Simulation summary

Crystal & Space group & System & Method & Remark & Result \\
\hline
Hf$_{2}$ZrC$_{3}$ & #164 & - & r²SCAN & - & ΔH$_{f}$ -1.06 eV per atom \\
La$_{2}$SnSb & #63 & - & r²SCAN+rVV10 & - & bulk elastic modulus 58 GPa \\
TiV$_{2}$C$_{2}$ & #166 & - & r²SCAN & - & fully quasi-harmonic mean linear thermal expansivity at T = 300 K computed with r2SCAN 5.5 ×10⁻⁶ K⁻¹; proportion of the positive part of the thermal expansion coefficient α at 300 K cancelled by phonons with Grüneisen parameter γ < 0, from the r2SCAN functional 0.00 % \\
Fe$_{2}$AlB$_{2}$ MAB phase & - & (010) face, slab: large & RPBE & - & RPBE ΔE$_{ads}$(*N) -0.45 eV; RPBE ΔE$_{ads}$(*O) -1.39 eV; RPBE adsorption energy of N relative to that of O 0.94 eV \\
Zr$_{3}$Ru$_{4}$In & #166 & - & r²SCAN & - & magnetic moment 0.00 μ_B/atom \\
CuMg$_{2}$GaSe$_{4}$ & #121 & (211) face & r²SCAN & - & γ$_{surf}$ 0.58 J/m2 \\
Mg$_{2}$MnGa$_{3}$ & #63 & (111) face & r²SCAN & - & work function φ 3.91 eV \\
defect chalcopyrite ZnGa$_{2}$S$_{4}$ & - & - & DD-r²SCANH with spin-orbit coupling & - & calculated energy band gap 4.11 eV \\
BaTaO$_{3}$ & #221 & - & r²SCAN & −3.79 eV on another face & E$_{ad}$ of F using r²SCAN -3.50 eV \\
AgCd2AlS4 & I-42m & - & r²SCAN & - & density ρ 4.35 g/cm3; decomposition energy (negative if stable) 0 meV per atom; cohesive energy per atom 3.41 eV per atom \\
In$_{8}$Al(AsF$_{6}$)$_{7}$F$_{6}$ & #148 & - & r²SCAN & - & magnetic moment 0.00 μ_B/atom \\
La2Rh2Zn & C2/c & - & r²SCAN & - & modulus of rigidity 23 GPa; modulus of elasticity in tension 63 GPa \\